Simulation summary

Mo3S4Te2 in P-3m1 by TPSS => density of states within about 0.2 eV of the Fermi energy 0.325 states/eV per atom